Y4CuSe3 (Cmmm) was studied in r²SCAN, where its electrons per atom (filled shells, Y 4d) equals 2.2, its band centre from the Fermi level (filled shells, Y 4d) equals -2.77 eV, its electrons per atom (filled shells, Cu 3d) equals 9.6, its band centre from the Fermi level (filled shells, Cu 3d) equals -3.28 eV, its electrons per atom (filled shells, Se 4p) equals 4.6 and its band centre from the Fermi level (filled shells, Se 4p) equals -4.70 eV.
YNi2Ga2 (I4/mmm, no. 139) was studied in r²SCAN, where its electrons per atom (filled shells, Ga 4p) equals 2.4 and its band centre from the Fermi level (filled shells, Ga 4p) equals -3.38 eV.
Y3Ni4Ge4 (Immm, no. 71) was studied in r²SCAN, where its electrons per atom (filled shells, Ge 4p) equals 3.2 and its band centre from the Fermi level (filled shells, Ge 4p) equals -3.14 eV.
Within r²SCAN+rVV10, C10H8O2 (P2_1, no. 4) is found to have an electrons per atom (filled shells, C 2p) of 2.7, a band centre from the valence band top (filled shells, C 2p) of -5.04 eV, an electrons per atom (filled shells, H 1s) of 0.7, a band centre from the valence band top (filled shells, H 1s) of -5.62 eV, an electrons per atom (filled shells, O 2p) of 4.5 and a band centre from the valence band top (filled shells, O 2p) of -4.44 eV.